Computed values

At the HSE06 hybrid DFT level, a (110) film of Sc$_{4}$RhGa$_{3}$ (ca. 9 Å thick, outermost gallium exchanged for indium) shows a work function Φ of 4.2 eV.

At the GGA-PBEsol level, a monoclinic Ti$_{3}$TaNb(110) slab (No. 12) (d$_{slab}$ = 6.4 Å) shows a work function Φ of 3.6 eV.

According to HISS, the (001) surface of FeNi2 (Cmcm) (8.7 Å film) (remark: doubtful: the cells may be in different spin or electronic states, so their differences needn't come from the stated change) has a work function Φ of 3.9 eV.

According to GGA-PBEsol, a (001) film of MnGaSn (around 12 Å in thickness) has a work function Φ of 4.7 eV.

At the DFT-LDA level, an orthorhombic ScAsTe(010) slab (No. 62) (d$_{slab}$ = 5.8 Å) shows a work function Φ of 4.8 eV.

At the rVV10 level, a sheet of DySBr (Pmmn) (2 layers) (remark: doubtful: the run may have ended in a false, metastable or unconverged electronic or spin state) shows a work function Φ of 6.5 eV.

At the r2SCAN meta-GGA level, a cubic V$_{4}$AgTe$_{8}$(001) slab (No. 216) (d$_{slab}$ = 5.4 Å) shows a work function Φ of 5.1 eV.

At the GGA-PBEsol level, the (110) surface of Co2C (Pnnm) (6.1 Å film) shows a work function Φ of 4.5 eV.

According to r2SCAN meta-GGA, an orthorhombic Pd$_{3}$In(100) slab (No. 59) (d$_{slab}$ = 9.2 Å) has a work function Φ of 4.8 eV.

According to optPBE-vdW, substitutional chlorine on the selenium site (ClSe) (site 2 of 10) in a sheet of Hf$_{3}$ZrTiSe$_{10}$ (substitution level 1/20) has a work function Φ of 5.2 eV.

According to HSE06 hybrid DFT, a (110) film of Mg3La4Sc (about 11 Å thick, with Y for the outermost La) has a work function Φ of 3.2 eV.

According to HSE06 hybrid DFT, a (110) film of Ca4Al2N (about 8 Å thick (on the ordered crystal's own axes), with Mg for the outermost Ca) has a work function Φ of 3.4 eV.